DFT results

| formula | space group | method | remark | reciprocal of the direction-averaged inverse hole effective mass [m₀] |
|---|---|---|---|---|
| AlCuTe2 | Pmn21 | SG4 | doubtful: the gap is so narrow that the bands may be inverted | 0.391 |